First-principles data

compound	symmetry	system	theory	remark	result
Ir-Rh-Co compound IrRhCo₂	I4̄m2	(100) facet, film thickness 7.2 Å	rev-vdW-DF2	-	E_vac − EF 5.27 eV
Mg₃Hf₂TaN₆ (magnesium hafnium tantalum nitride)	C2/m	neutral vacant Mg site (site 1 of 2), periodic cell with 36 atoms	DFT-r2SCAN	-	DOS near EF (about ±0.4 eV) 0.101 states/eV per atom
Ca-Pt-Pd-Ga compound CaPtPdGa₂	P4/nmm	(100) facet, film thickness 6.1 Å	DFT-r2SCAN	-	calculated band gap 0.00 eV
Mn-Co compound Mn₃Co₂	C2/m	(100) facet, film thickness 8.2 Å	DFT-r2SCAN	doubtful: it includes the strain energy of another functional's geometry	specific surface energy 3.77 J m⁻²
La₆CoTe₂ (lanthanum cobalt telluride)	P31m	neutral vacant La site (14-fold site), periodic cell with 27 atoms	DFT-HSE06	-	DOS near EF (about ±0.4 eV) 0.760 states/eV per atom
ordered Mg₀.₂Zn₀.₈Se₀.₈Te₀.₂	Cm	-	DFT-r2SCAN	-	ΔHf -0.90 eV/atom
La4AgIn	P4/mmm	-	DFT-HSE06	-	calculated band gap 0.00 eV
RuPt₄NiGe₄ (ruthenium platinum nickel germanide)	Amm2	neutral vacant Ge site (next to 1 Ni and 6 Pt), 30-atom supercell, referenced to the pure elements	r2SCAN+rVV10	-	E_form 2.33 eV
Sc-Zr-Zn compound ScZrZn₂	Fm3̄m	(110) facet, film thickness 4.7 Å	DFT-HSE06	-	calculated band gap 0.00 eV
Y-Ag compound Y₃Ag₈	-	thin film exposing the (001) face, ~11 Å slab cut parallel to {210} of the cubic parent structure, with Au occupying the outermost Ag sites	DFT-HSE06	-	E_vac − EF 4.06 eV
Sc3Si5	P31m	Ga substituting for Si (6-fold site), 1 in 15	DFT-r2SCAN	-	lattice parameter a 6.334 Å; c 3.877 Å; mean dopant-site bond length (CN = 2) 2.453 Å; per-atom volume change ΔV/V0 0.933 %
Ni₂AgTe₃ (nickel silver telluride)	P3̄m1	neutral vacant Ag site, periodic cell with 36 atoms	DFT-r2SCAN	-	average displacement of first-nearest-neighbor atoms away from the defect site 0.069 Å; greatest distance moved by any host atom 0.076 Å
Mn-Zn-Ga compound Mn₂Zn₅Ga	Pbam	Hg incorporated on the Ga sublattice, site fraction 1/4	DFT-HSE06	doubtful: it includes the strain energy of another functional's geometry	energy of substitution 0.49 eV
Ti-Nb-Sn compound TiNb₂Sn	F4̄3m	(110) facet, film thickness 9.3 Å	DFT-PBEsol	-	specific surface energy 1.87 J m⁻²
Pd20Te7	R-3	Ni substituting for Pd (site 3 of 4), 1 in 20	BEEF-vdW	doubtful: it includes the strain energy of another functional's geometry	energy of substitution 0.66 eV
ordered W₀.₅Mo₀.₅Ge₂	Cmmm	-	HISS	-	DOS near EF (about ±0.4 eV) 0.108 states/eV per atom
ordered PtSSe₀.₅Te₀.₅	P2/m	neutral vacant Te site, 24-atom supercell, referenced to the pure elements	PET-MAD-S 1.6 (machine-learned potential)	doubtful: it includes the strain energy of another functional's geometry	E_form 1.36 eV
Ti-Ir-Au compound Ti₄IrAu	P4/mmm	-	r2SCAN-L	-	DOS near EF (about ±0.4 eV) 0.579 states/eV per atom
Nb₃NiSe₆ (niobium nickel selenide)	P6₃22	Ga incorporated on the Ni sublattice, site fraction 1/4	DFT-PBEsol	not the ground state	energy of substitution -0.15 eV
Ag₁₀In₃SnSb₂ (silver indium tin antimonide)	Pm	neutral In-on-Ag antisite (site 3 of 10), 32-atom supercell, referenced to the pure elements	vdW-DF-cx	doubtful: it includes the strain energy of another functional's geometry	E_form 0.26 eV
PdTe2	P-3m1	-	MVS	-	DOS near EF (about ±0.4 eV) 0.459 states/eV per atom
Co-Cu-In compound CoCuIn	Cmcm	Au incorporated on the Co sublattice, site fraction 1/8	DFT-PBEsol	-	lattice parameter a 4.064 Å; b-axis lattice constant 8.511 Å; c 5.052 Å; mean dopant-site bond length (CN = 12) 2.791 Å; per-atom volume change ΔV/V0 2.387 %
Ca-Au-Cd compound CaAu₄Cd₂	I4/mmm	Pd incorporated on the Au sublattice, site fraction 1/16	DFT-r2SCAN	-	lattice parameter a 7.138 Å; c 5.551 Å; mean dopant-site bond length (CN = 11) 2.977 Å; per-atom volume change ΔV/V0 -0.523 %
Hf3InN	Cmcm	neutral Hf vacancy (15-fold site), 30-atom cell, from the pure elements	DFT-r2SCAN	-	E_form 2.95 eV